compound & system & theory & remark & net spin on the atom (in its Voronoi cell) [electrons] \\
\hline
silicon & Zn_i, charge +1, spin 1/2, about Td symmetry, nucleus: Si with 4 Si at 2.36 to 2.42 Å and 1 Zn at 2.76 Å, 2.76 Å from the atom with the most spin, mean of 6 alike & r2SCAN on HSE06 geometries & probably depends on the cell's size & 0.015 \\